First-principles data

| Crystal | Space group | Theory | Remark | Formation energy from the elements [eV atom⁻¹] |
|---|---|---|---|---|
| LaPd5Ag2 | I4/mmm | r²SCAN+rVV10+SOC | doubtful: it includes the strain energy of another functional's geometry | -0.43 |